Calculations on an O atom (neighbours Ga at 1.82 Å (which has 4 O), In at 2.10 Å (4 O), In at 2.11 Å (6 O)) in amorphous InGaZnO4 (defect-free, quenched sample 7) with HSE06 ΔSCF on r2SCAN geometries (remark: not checked against measurements; a learned potential made the glass) yield a core-electron binding energy shift ΔCEBE of O 1s from the O mean in the defect-free film of -0.28 eV.